Computed values

Formula  Case  Functional  Remark  Result
single gas-phase pair of neutral Os and Hg atoms  lowest state found, E(AB) − E(A) − E(B)  scalar-relativistic MP2  not checked against measurements; lacks spin-orbit coupling, which matters here  two-body interaction energy at 2.2 Å separation 1.585 eV
antipolar orthorhombic (Pbca) Hf0.5Zr0.5O2 with N on 3.12% of the anion sites and compensating vacancies on 1.56% of the O sites  clamped to the polar phase's (111) plane at +2% biaxial strain, in its own lowest orientation, one quasi-random Hf16Zr16O61N2 cell  r²SCAN+rVV10  not checked against measurements  computed energy band gap (counting any defect levels) 3.7 eV